Calculated properties

formula & space group & system & functional & electron work function [eV] \\
\hline
Cu9Ag & Pmmm & (111) surface & r²SCAN & 4.6 \\
NiU$_{2}$C$_{2}$ & #139 & (1 1 0) face & r²SCAN & 2.5 \\
Pd$_{6}$S & #163 & (11$\bar{2}$2) face & r²SCAN & 4.9 \\
IrYGe & #62 & (2 0 1) face & r²SCAN & 3.5 \\
In$_{3}$Pd$_{2}$Y$_{3}$ & #63 & (1 3 0) face & r²SCAN & 3.6 \\
Cu$_{3}$Pd$_{4}$Si & #139 & (1 1 4) face & r²SCAN & 4.9 \\
Sc$_{2}$SrO & #166 & (11$\bar{2}$3) face & r²SCAN & 2.6 \\
MoNbTa & #42 & (0 1 0) face & r²SCAN & 4.7 \\
GaCaGe & #194 & (11$\bar{2}$8) face & r²SCAN & 3.9 \\
Pd$_{7}$Ti$_{3}$ & #12 & (0 0 1) face & r²SCAN & 4.2 \\
Sc$_{5}$O$_{7}$ & #12 & (2 0 $\bar{3}$) face & r²SCAN & 3.4 \\
NiRhAs & Pnma & (210) surface, no spin & r²SCAN & 4.9 \\